An Au_Zr center in monoclinic zirconium oxide (spin state with total moment 1 μB for defect charge -2 and 0 μB for defect charge -3, metastable form of the defect at charge -2) was studied in DD-r2SCAN (remark: it has rearranged away from the named sites; one vibration describes it poorly; the host also self-traps holes; such values missed their lab check), where its FWHM at 0 K of the luminescence from hole capture by a centre of charge -3 equals 0.38 eV. Within HSE06, a Cd_Si center in elemental silicon-I (M_tot = 2 μ_B at q = 0, M_tot = 1 μ_B at q = -1) (remark: the spin is unsure; such values missed their lab check) is found to have a FWHM at 0 K of the luminescence from hole capture by a centre of charge -1 of 0.10 eV. A Rh_Hf center in hafnium zirconate (Pc) (M_tot = 1 μ_B at q = 0, M_tot = 0 μ_B at q = -1) was studied in r2SCAN (remark: such values missed their lab check), where its luminescence band width at 0 K for capture of an electron by the defect with charge 0 equals 0.51 eV. Within r2SCAN, the Sc_Si–O_C complex in 4H-carborundum (hk configuration, C(h) and Si(k) sites, total magnetic moment 1 μ_B for q = 0 and 0 μ_B for q = -1) (remark: such values missed their lab check) is found to have a FWHM at 0 K of the luminescence from hole capture by a centre of charge -1 of 0.44 eV. A W_Hf center in hafnium dioxide (Pca21) (M_tot = 2 μ_B at q = -2, M_tot = 1 μ_B at q = -3) was studied in DD-r2SCAN (remark: one charge is never the lowest (negative U); such values missed their lab check), where its FWHM at 0 K of the luminescence from hole capture by a centre of charge -3 equals 0.42 eV. A V_O center in rutile stannic oxide (M_tot = 1 μ_B at q = +1, M_tot = 0 μ_B at q = 0) was studied in DD-r2SCAN (remark: such values missed their lab check), where its FWHM at 0 K of the luminescence from hole capture by a centre of charge 0 equals 0.48 eV. Within r2SCAN, the F_N–Be_Ga complex in wurtzite gallium(III) nitride (M_tot = 1 μ_B at q = 0, M_tot = 0 μ_B at q = -1) (remark: one charge is never the lowest (negative U); such values missed their lab check) is found to have a FWHM at 0 K of the luminescence from hole capture by a centre of charge -1 of 0.44 eV. Within DD-r2SCAN, a Sb_Ga center in β-gallia (Ga site type: 6 × O at mean 2.00 Å, spin polarization 1 μB at q = +1 and 0 μB at q = 0) (remark: one charge is never the lowest (negative U); the host also self-traps holes; such values missed their lab check) is found to have a FWHM at 0 K of the luminescence from hole capture by a centre of charge 0 of 0.58 eV.